r2SCAN predicts that the Σ99 (771)[1-10] symmetric tilt grain boundary in fcc Cu (strained perpendicular to the boundary plane at 0 K, in-plane lattice constants frozen, 66-site cell, smallest lateral dimension 2.5 Å, interboundary distance 12 Å, ENCUT 450 eV, strain from the clean-bicrystal length) (remark: a lower structure of the boundary exists; a rearranged structure's, as it gave way in part first, so it may depend much on the loading steps) has a bond length of the Cu–Cu neighbors most stretched under load at peak stress of 4.03 angstrom, a radius of the largest empty sphere at the stress maximum, to the nearest atomic centre of 2.1 angstrom and a largest in-plane relative displacement of adjacent atoms at the maximum stress of 1.3 angstrom.